Calculated properties

A neutral Se antisite on the Te site (site 2 of 2) in ordered MoS0.25Se1.25Te0.5 in Pm, monoclinic (24-atom supercell, referenced to the pure elements) was studied in PBE+D3(BJ), where its formation energy equals -0.76 eV. Within MACE-MPA-0+D3(BJ) (machine-learned potential), a neutral O-site vacancy (next to 2 Ge and 1 Si) in ordered Ge0.5Si0.5O2 in P-42_1m, tetragonal (24-atom supercell, referenced to the pure elements) is found to have a formation energy of 5.16 eV. Within DFT (LDA), a neutral S-on-Br antisite in SbSBr in Pnma (24-atom cell, from the pure elements) (remark: doubtful: it includes the strain energy of another functional's geometry) is found to have a formation energy of 2.13 eV. A neutral In vacancy (site 2 of 2) in In2Ga5As7 in P1 (28-atom cell, from the pure elements) was studied in PBE+D3(BJ) (remark: doubtful: it includes the strain energy of another functional's geometry), where its formation energy equals 3.30 eV. A neutral N interstitial in hexagonal Ni3N (Ni-rich limit, 24-atom supercell) was studied in DFT (PBE), where its formation energy equals 3.19 eV. A neutral Ta-site vacancy in a sheet of ordered Ta0.5Nb0.5SSe (36-atom supercell, referenced to the pure elements) was studied in DFT (PBE) (remark: doubtful: it includes the strain energy of another functional's geometry), where its formation energy equals 3.81 eV. Within DFT (PBE), neutral O in an interstitial position in fluorite CaF2 (F-rich limit, 48-atom supercell) (remark: doubtful: it includes the strain energy of another functional's geometry) is found to have a formation energy of 3.56 eV. Within r2SCAN+rVV10, a neutral Te-site vacancy (site 1 of 6) in BiSb3Te6 in Cm, monoclinic (30-atom supercell, referenced to the pure elements) (remark: doubtful: it includes the strain energy of another functional's geometry) is found to have a formation energy of 1.45 eV. Neutral Li in an interstitial position in Ga2S2Te in I4_1md, tetragonal (30-atom supercell, referenced to the pure elements) was studied in DFT (PBEsol) (remark: doubtful: it includes the strain energy of another functional's geometry), where its formation energy equals -0.52 eV. A neutral Ga-site vacancy in Hf6FeGa2 in P-62m, hexagonal (27-atom supercell, referenced to the pure elements) was studied in DFT (PBEsol), where its formation energy equals 3.19 eV. Within DFT (PBEsol), a neutral Zn antisite on the Cu site (site 2 of 2) in kesterite-type Cu2ZnSiSe4 (32-atom supercell, referenced to the pure elements) is found to have a formation energy of 0.57 eV. A neutral In interstitial in cubic spinel CdIn2O4 (28-atom supercell, referenced to the pure elements) was studied in SevenNet-0+D3(BJ) (machine-learned potential), where its formation energy equals 2.71 eV. Within DFT (PBEsol), a neutral Sn antisite on the Si site (site 1 of 4) in ordered Sn0.1Si0.4Ge0.5 in Imm2, orthorhombic (30-atom supercell, referenced to the pure elements) is found to have a formation energy of 0.15 eV. A neutral F-site vacancy in CdPtF6 in R-3, rhombohedral (32-atom supercell, referenced to the pure elements) was studied in SevenNet-l3i5 (machine-learned potential), where its formation energy equals 2.93 eV. A neutral O vacancy in a sheet of IrO2 (36-atom cell, O-rich) was studied in DFT (PBEsol), where its formation energy equals 2.47 eV. A neutral Li vacancy (site 1 of 2) in Li2FeNiO4 in I-4m2 (32-atom cell, from the pure elements) was studied in DFT (r2SCAN) (remark: doubtful: it includes the strain energy of another functional's geometry), where its formation energy equals 3.85 eV. Within DFT (PBEsol), a neutral O interstitial in rock-salt BaS in Fm-3m (32-atom cell, S-rich) is found to have a formation energy of -1.07 eV. A neutral Sb antisite on the In site in Ag5InSnSb in Pmm2, orthorhombic (32-atom supercell, referenced to the pure elements) was studied in PET-MAD-S 1.6 (machine-learned potential), where its formation energy equals 0.55 eV. Within DFT (PBE), a neutral Li interstitial in CdZn5O6 in P3m1 (36-atom cell, from the pure elements) (remark: doubtful) is found to have a formation energy of -1.37 eV. A neutral Li-site vacancy (site 2 of 2) in Li3Co2VO6 in C2/m, monoclinic (24-atom supercell, referenced to the pure elements) was studied in DFT (PBEsol), where its formation energy equals 1.97 eV. Within MACE-MPA-0+D3(BJ) (machine-learned potential), a neutral S vacancy (site 2 of 3) in TiP2S6 in Fdd2 (36-atom cell, from the pure elements) is found to have a formation energy of 1.65 eV. Within DFT (PBE), a neutral O-site vacancy (site 4 of 5) in Ba2ScTaO6 in Pmm2, orthorhombic (30-atom supercell, referenced to the pure elements) is found to have a formation energy of 6.18 eV. A neutral N-site vacancy (3-fold site) in NaSi2N3 in Cm, monoclinic (36-atom supercell, referenced to the pure elements) was studied in DFT (PBEsol) (remark: doubtful: it relaxed to a cell whose proportions differ from the given one's by over 8%), where its formation energy equals 5.66 eV. Neutral H in an interstitial position in ordered SnGe0.5Si1.5N4 in Pm, monoclinic (28-atom supercell, referenced to the pure elements) was studied in r2SCAN+rVV10 (remark: doubtful: it includes the strain energy of another functional's geometry), where its formation energy equals 0.37 eV.